DFT results

compound	symmetry	system	theory	remark	E_form [eV]
Sc6Sb3AsSe2	No. 12	neutral Se antisite on the Sc site (Se_Sc) (site 1 of 2), 36-atom supercell, elemental reference states	PET-OMat-S (machine-learned potential)	-	2.99
V4ZnC2S	No. 187	neutral Zn vacancy (Vac_Zn), 32-atom supercell, elemental reference states	r2SCAN+rVV10	-	2.31
In7NAs6	R3m	neutral In vacancy (site 1 of 7), 42-atom cell, from the pure elements	r2SCAN+D3(BJ)	doubtful: it includes the strain energy of another functional's geometry	3.93
Zr6RhSb2	No. 157	neutral interstitial Rh (Rh_i), 27-atom supercell, elemental reference states	r2SCAN+SOC	doubtful: it includes the strain energy of another functional's geometry	1.44
YSiO	No. 166	neutral Si vacancy (V_Si), 24-atom supercell, elemental reference states	HSE	doubtful: it includes the strain energy of another functional's geometry	2.44
PtNiAl2	No. 119	neutral Ni vacancy (V_Ni), 36-atom supercell, elemental reference states	OFR2	doubtful: it includes the strain energy of another functional's geometry	1.20
LiScAs2O7	No. 5	neutral H in an interstitial position (H_i), 33-atom supercell, elemental reference states	GGA-PBEsol	-	0.70
Sr3Cu2Sn7	No. 10	neutral Cu vacancy (V_Cu), 24-atom supercell, elemental reference states	optB88-vdW	doubtful: it includes the strain energy of another functional's geometry	-0.07
TlAsSe3	No. 4	neutral Se antisite on the As site (Se_As), 40-atom supercell, elemental reference states	DFT-LDA	doubtful: it includes the strain energy of another functional's geometry	0.94
Ga4NAs3	No. 38	neutral Li in an interstitial position (Li_i), 32-atom supercell, elemental reference states	r²SCAN	-	-1.09
GaAlSe3	-	neutral Se vacancy (V_Se) (next to 2 Al and 1 Ga) in a sheet, 60-atom supercell, elemental reference states	DFT-LDA	doubtful: it includes the strain energy of another functional's geometry	2.50
Ti3Zn2N	P4132	neutral H interstitial, 24-atom cell, from the pure elements	TPSS	doubtful: it includes the strain energy of another functional's geometry	-0.28
Ti3Cr2Si3	P63/mcm	neutral Si vacancy, 32-atom cell, from the pure elements	DFT-LDA	doubtful: it includes the strain energy of another functional's geometry	3.83
Nb2MoAlC2	P3m1	neutral C vacancy (site 4 of 4), 48-atom cell, from the pure elements	BEEF-vdW	doubtful: it includes the strain energy of another functional's geometry	-0.10
Sc6Pd5In	C2/m	neutral Pd vacancy (site 3 of 3), 24-atom cell, from the pure elements	r²SCAN	-	2.26
Cu3ZnAl2	No. 74	neutral Zn antisite on the Cu site (Zn_Cu) (14-fold site), 24-atom supercell, elemental reference states	r2SCAN+D3(BJ)	doubtful: it includes the strain energy of another functional's geometry	0.87
manganese dioxide	No. 58	neutral Li in an interstitial position (Li_i), 24-atom supercell, elemental reference states	r²SCAN	doubtful: it includes the strain energy of another functional's geometry	-2.00
K3BiAs6Se12	No. 147	neutral Se vacancy (V_Se) (4-fold site), 44-atom supercell, elemental reference states	HSE	doubtful: it includes the strain energy of another functional's geometry	1.20
Ga2AlN3	C2221	neutral Ga-on-Al antisite, 48-atom cell, from the pure elements	r²SCAN	-	1.94
NbMo3S7Se	No. 8	neutral S vacancy (V_S) (site 2 of 7), 24-atom supercell, elemental reference states	r2SCAN+D3(BJ)	-	3.48
YSc3Al2N6	No. 12	neutral N vacancy (V_N) (next to 2 Al and 4 Sc), 36-atom supercell, elemental reference states	r2SCAN+rVV10	-	4.03
Ge11Si	P1	neutral Ge interstitial, 36-atom cell, Ge-rich	PET-OMat-S (machine-learned potential)	-	3.01
Zr7C2N5	P-1	neutral H interstitial, 28-atom cell, from the pure elements	r2SCAN+SOC	doubtful: it includes the strain energy of another functional's geometry	1.42
MgAuP	P3m1	neutral P vacancy (7-fold site), 24-atom cell, from the pure elements	HSE	doubtful: it includes the strain energy of another functional's geometry	1.99
Ti5MoCo4	No. 123	neutral Ti vacancy (V_Ti) (site 2 of 3), 40-atom supercell, elemental reference states	r²SCAN	-	2.67
TaNb5Ir2	No. 115	neutral Nb antisite on the Ir site (Nb_Ir), 32-atom supercell, elemental reference states	r²SCAN	-	2.10
MoMnGaN	P-3m1	neutral Mn-on-Ga antisite, 32-atom cell, from the pure elements	GGA-PBEsol	-	0.90
Sr3Al2Hf3O12	No. 146	neutral Al vacancy (V_Al) (site 1 of 2), 40-atom supercell, elemental reference states	HSE	-	11.94
Ti3Ta2NbRu6	No. 107	neutral Ti antisite on the Ru site (Ti_Ru) (site 2 of 3), 24-atom supercell, elemental reference states	HSE	doubtful: it includes the strain energy of another functional's geometry	0.16
CsCl-type LaIn	Pm-3m	neutral La vacancy, 32-atom cell, In-rich	OFR2	doubtful	0.90
In2Ga2P3As	No. 160	neutral P vacancy (V_P) (site 3 of 6), 48-atom supercell, elemental reference states	r2SCAN+rVV10	doubtful: it includes the strain energy of another functional's geometry	3.13
Sn3Ge11	No. 160	neutral Ge vacancy (V_Ge) (site 7 of 11), 42-atom cell, Ge-rich growth conditions	r2SCAN+rVV10	doubtful: it includes the strain energy of another functional's geometry	1.44